First-principles data

## trigonal Sc6Sn2O (space group P-3m1, no. 164)
a calculation of the electrons' pair interaction (RPA screening on LDA's bands, with Morel-Anderson retardation) results
effective Coulomb repulsion μ* at a phonon energy scale of 25 meV: 0.15

## rhombohedral Ba2NiRh (space group R3m, no. 160)
a calculation of the electrons' pair interaction (RPA screening on LDA's bands, with Morel-Anderson retardation) results
effective Coulomb repulsion μ* at a phonon energy scale of 25 meV: 0.13

## Ni6InTe2 (space group I4mm)
a calculation of the electrons' pair interaction (RPA screening on LDA's bands, with Morel-Anderson retardation) results
effective Coulomb repulsion μ* at a phonon energy scale of 25 meV: 0.09

## rhombohedral V3Cr3Ge2 (space group R32, no. 155)
a calculation of the electrons' pair interaction (RPA screening on LDA's bands, with Morel-Anderson retardation) results
effective Coulomb repulsion μ* at a phonon energy scale of 25 meV: 0.08